First-principles data

r²SCAN gives a Zn atom (bonded to 4 O; to 5 O without the defect; 2.18 Å from the defect) at an O vacancy with one H 3.1 Å away (charge -1; as H on metal; the missing O was bonded to 1 In, 1 Ga and 2 Zn; the metals nearest to the vacant site are In at 1.7 Å, In at 2.1 Å, Zn at 2.2 Å, Ga at 2.7 Å and Zn at 3.2 Å) in amorphous In-Ga-Zn-O (In:Ga:Zn = 1:1:2) (remark: such values missed their lab check; a learned potential made the glass; metals trap two of the electrons, and in HSE06 such forms are almost never as stable as charge +1; includes a lasting rearrangement of the glass) a C_Q (e²qQ/h) of ⁶⁷Zn of 42.6 MHz and a η (EFG) of 0.15.

GGA-PBEsol predicts that C diffusion along the Σ3 (110) twist grain boundary in bcc Mo (remark: the same calculation in r2SCAN missed its lab check) has a ΔE_seg (reference: most stable solute site in bulk Mo, negative = segregation favored) of -1.25 eV.

HSE gives silicon at the zirconium position in ZrO2 (zirconium(IV) oxide) (P42/nmc) (remark: this charge state isn't settled) a distance between Si and its nearest neighbor O in the -2 charge state of 1.63 Å and a silicon displacement from the lattice site in the -2 charge state of 0.71 Å.

r2SCAN+rVV10 predicts that the reaction AsH2C(CH3)3(g) → AsHC(CH3)3* + H* (dissociative adsorption; AsHC(CH3)3 goes to the Ga atom and H to the As atom) at two bonded surface atoms (bare Ga and bare As) on GaAs(110) surface without adsorbates (in-plane supercell area 1.35 nm²) has a QTAIM (Bader) charge of the reacting Ga atom at the transition state of 0.70 e and a QTAIM (Bader) charge of the reacting H atom at the transition state of -0.02 e.

r2SCAN+rVV10 predicts that the band of the bend of NH bonded to two Si (the higher in wavenumber of 2 such; one mode per cell) at the reacting site before the step N-MoF5* + N2H4 → N-MoF4(NHNH2)* + HF (earlier: MoF6 binds at N-H and loses F as HF; one surface proton had also moved) on (0001) face of beta-Si3N4 carrying 6.0 NH2 sites and 6.0 NH sites per nm² (1.5 nm² per periodic cell) (remark: such values missed their lab check in r2SCAN+rVV10) has a ν̃_harm of 1227 1/cm and a vibrational wavenumber in the harmonic approximation with hydrogen exchanged for deuterium of 1026 1/cm.

r2SCAN+rVV10 gives SiMe3(NMe2) adsorbed on α-cristobalite SiO2(101) with 4.9 Si-H per nm² (associative (non-dissociative) adsorption at 0.61 nm⁻²) (remark: not checked against measurements) a ΔE_ads (negative means binding) of -0.43 eV.

r²SCAN predicts that the 11 O atoms (those within 4 Å of the defect) at interstitial H (charge -1; as H on metal; nearest metals In at 1.9 Å, In at 2.0 Å, In at 2.9 Å, In at 3.1 Å and In at 3.3 Å) in amorphous ternary oxide containing indium and zinc in a mole ratio of 5 to 1 (remark: not checked against measurements; a learned potential made the glass; usually not the lowest form at this charge; includes a lasting rearrangement of the glass; without the cell's charged background, about 0.2 eV higher per unit of positive charge) has an average defect-induced change in the initial-state O 1s binding energy of the same atoms of 0.04 eV.

ωB97X-D3(BJ) predicts that the pre-reactive complex for the oxidative addition reaction RhH(PF3)3 + N2H4 → RhH(NH2)2(PF3)3 in the gas phase (spin multiplicity 1) has a S − ΣS(free reactants) at 298 K, 1 bar of -166.1 J/(mol K) and a Hirshfeld group charge Q of the atoms originating from the first reactant of -0.19 e.

r2SCAN+rVV10 predicts that one N atom on free-standing monolayer h-BN, four-atom hole around one B (that B and its three neighbours removed) (position: landing site) has a guest harmonic frequency ω (highest mode, sheet held rigid) of 1073 1/cm, a 2nd highest harmonic vibrational frequency of the guest (sheet fixed) of 626 1/cm and a 3rd highest harmonic normal-mode frequency of the guest with all host atoms frozen of 277 1/cm.

r²SCAN predicts that a substitutional beryllium dopant in Ti (titanium) (P63/mmc) has a μ(Be) of 0 μ_B and a minimum Be-Ti distance of 2.79 Å.

DD-PBE0 on HSE06 geometries gives silicon at the aluminum position neighboring a nitrogen-site vacancy in w-aluminium nitride (charge +1, spin 1/2, about Cs symmetry, nucleus: Al with 3 N at 1.88 to 1.90 Å, 3.19 Å from the atom with the most spin, mean of 2 alike) a ²⁷Al CQ of 10.6 MHz and a net spin within the atom's Voronoi cell of 0.113 electrons.

optB86b-vdW on r2SCAN geometries gives Ir migration by the vacancy mechanism in Ni2Si (Pnma) (on Ni's site, paired with a vacancy of Ni, axes b < a < c, rich limits set by the pure elements or spontaneous vacancies, ignoring other compounds) (remark: the same calculation in r2SCAN missed its lab check; diffusion in real samples may be far faster) an activation energy of diffusion with equilibrium vacancies, Ni-rich of 2.38 eV and an activation energy of diffusion with equilibrium vacancies, Si-rich of 1.58 eV.